{"compound": "cubic Sr6Ga2O", "space_group": "Fm-3m", "method": "HSE06", "heat of formation [eV/atom]": -0.68}
{"compound": "trigonal AgAuNiIn", "space_group": "P3m1", "method": "PBEsol", "elastic modulus C13 [GPa]": 111.5, "elastic modulus C33 [GPa]": 205.7, "elastic modulus C44 [GPa]": 43.86, "Poisson's ratio (Voigt–Reuss–Hill average)": 0.393, "polycrystalline longitudinal sound velocity [km/s]": 3.682, "speed of sound (shear waves, polycrystal) [km/s]": 1.548}